Calculated properties

Q: What does HSE06 on r2SCAN geometries give for a Ga atom (bonded to 4 O; 3.63 Å from the defect) at an O vacancy holding one H (charge +1; as H on metal; the missing O was bonded to 3 In and 1 Ga; nearest metals Ga at 1.9 Å, In at 2.3 Å, In at 2.6 Å, In at 2.7 Å and Ga at 3.6 Å) in a-InGaO (In:Ga = 1:1) (remark: such values missed their lab check; a learned potential made the glass)?
A: The ⁷¹Ga QCC (C_Q) is 12.6 MHz.

Task: estimate the PBEsol on HSE06 geometries result for substitutional Ti on the Si site complexed with substitutional P on the Si site in β-Si₃N₄ (space group No. 176) (charge -2, spin 1/2, about C1 symmetry, nucleus: Si with 4 N at 1.69 to 1.76 Å, 3.02 Å from the atom with the most spin) (remark: the isotropic part lacks core polarization).
Answer: A_iso(²⁹Si) -22.2 MHz and ²⁹Si anisotropic HFCC A_aniso (A∥ = A_iso + 2A_aniso) -1.69 MHz

Q: What does ωB97M-V//ωB97X-D3(BJ) give for gaseous ScCpBr (name: bromo(cyclopentadienyl)scandium) (remark: not checked against measurements; a ground state's spin is unsure)?
A: The adiabatic electron affinity E_ea is 0.45 eV.

Q: What does B2GP-PLYP-D3(BJ)//ωB97X-D3(BJ) give for the gas-phase dissociative ionization e⁻ + IrCp(CO)(NCMe) → IrCp(NCMe)⁺ (rearranged) + CO + 2 e⁻ (NCMe: acetonitrile) (remark: not checked against measurements)?
A: The 0 K thermochemical threshold energy is 8.80 eV.